Q: What does r2SCAN ΔSCF on r2SCAN+rVV10 geometries give for a surface Hf atom (bonded to 4 O, and to O of the adsorbate; 0.8 Å below the adsorbate-free surface's top heavy atom) beside intact adsorbed acetic acid on clean (001) face of HfO2 in the monoclinic phase (θ = 0.95 nm⁻²) (remark: its lab check passed, but had no case like this; the surface is metastable, as it has a lower form; at best metastable, as a reacted form is lower; a bond of the surface opens; less sure for a transition metal in a compound)?
A: The Hf 4f7/2 relative binding energy (substrate line set to zero) is -0.18 eV, the Hf 4f7/2 core-level shift excluding final-state screening, relative to the same line of the substrate is -0.46 eV and the core-hole screening contribution to the Hf 4f7/2 BE shift relative to the substrate signal is 0.28 eV.

Task: estimate the PBEsol ΔSCF on r2SCAN+rVV10 geometries result for a Hf atom (in C12H14Hf; bonded to 10 C, and to 2 O of the surface) of the adsorbed product of the step O-H* + O-Hf(MeCp)2(OMe)* → (O)2Hf(MeCp)2* + MeOH (earlier: Hf(MeCp)2Me(OMe) binds at O-H and loses Me as CH4) on amorphous SiO2 with a surface OH density of 4.1 nm⁻² (θ = 0.69 nm⁻²) (remark: not checked against measurements; one small patch, and a learned potential made the glass; the surface is metastable, as it has a lower form; the product may have lower forms; less sure for a transition metal in a compound).
Answer: core-level Hf 4f7/2 binding-energy shift (relative to Hf bonded to O and 11 C in gaseous Hf(MeCp)2Me(OMe)) 1.05 eV